DFT results

Q: What does PBEsol give for BaWP2O8 (space group #12)?
A: The density is 4.941 g/cm^3, the mean nearest-neighbour distance is 1.681 angstrom, the unit-cell edge length a is 8.402 angstrom, the b is 5.304 angstrom, the lattice constant c is 7.727 angstrom and the interaxial angle β in the conventional cell is 93.88 degrees.

Task: estimate the PBE+D3(BJ) result for Ca4Bi2O (space group I4/mmm) (-3% uniaxial strain along [001]).
Answer: average volume per atom 25.8 Å^3/atom

Q: What does PBE give for gallium aluminum oxide (GaAlO3) (space group #155)?
A: The average volume per atom is 9.4 Å^3/atom.

Q: What does PBEsol give for the Ru-Co-Al compound RuCoAl (space group #63) (+1% biaxial strain in the (001) plane)?
A: The unit-cell edge length a is 4.219 angstrom, the b is 8.554 angstrom, the lattice constant c is 4.214 angstrom, the density is 8.166 g/cm^3, the mean nearest-neighbour distance is 2.444 angstrom and the shortest bond length from Ru to its first coordination sphere is 2.466 angstrom.

Task: estimate the PBE result for SmCo3P7 (space group R-3c).
Answer: formation energy -0.33 eV atom⁻¹

Task: estimate the PW91 result for CdHgTe2 (space group P3m1) (at 2 GPa) (remark: doubtful: the gap is so narrow that the bands may be crossed or inverted).
Answer: theoretical bandgap 0.10 eV

Q: What does EAM (force field) give for the Ta-W-Al compound TaWAl6 (space group #123)?
A: The lowest zone-center optical phonon frequency (negative if imaginary) is 66.66 cm⁻¹.

Task: estimate the B3LYP result for HfSi5N8 (space group I-4).
Answer: theoretical direct band gap 5.432 eV

Q: What does PET-MAD-S 1.6 (machine-learned potential) give for Ge2Si (space group #44) (at 2 GPa) (remark: without LO-TO splitting)?
A: The highest Γ-point phonon frequency is 413 cm⁻¹.

Task: estimate the SevenNet-l3i5 (machine-learned potential) result for Sn5Ge4Pb (space group #160).
Answer: average volume per atom 31.5 Å^3/atom

Q: What does PBE+D3(BJ) give for ordered W0.25Mo0.75S2 (space group #44) (remark: doubtful)?
A: The electron effective mass is 0.58 m0.

Q: What does PBEsol give for Ga2PAs (space group P-4m2) (+1% biaxial strain in the (100) plane)?
A: The average volume per atom is 21.7 Å^3/atom.

Task: estimate the r2SCAN result for LaLuO3 (space group P3m1).
Answer: average volume per atom 14.6 Å^3/atom

Task: estimate the GW (G0W0 from PBE) result for lead titanium oxide (PbTiO3) (space group #160).
Answer: theoretical bandgap 3.66 eV

Q: What does PBE give for HfZr3CN3 (space group #38)?
A: The formation energy is -1.56 eV atom⁻¹.

Task: estimate the rVV10 result for ordered W0.25Mo0.75O3 (space group #6) (+1.5% biaxial strain in the (001) plane).
Answer: theoretical direct band gap 2.507 eV